Simulation summary

At the MS0 level, Mo<sub>4</sub>GaGeC<sub>2</sub> (No. 187) (remark: doubtful: it includes the strain energy of another functional's geometry) shows a formation energy per atom of -0.03 eV per atom.

At the DFT (PBEsol) level, CaIn<sub>3</sub>Pd<sub>4</sub> (No. 229) shows a formation energy per atom of -0.58 eV per atom.